DFT results

| formula | symmetry | case | functional | computed largest energy gap near the Fermi level [eV] | computed HOMO-LUMO gap [eV] |
|---|---|---|---|---|---|
| H$_4$O$_3$Sr | Pmc2$_1$ | $\mathrm{Ba_{Sr}}$, 1 in 4 | PBE+D3(BJ) | 4.401 | 4.401 |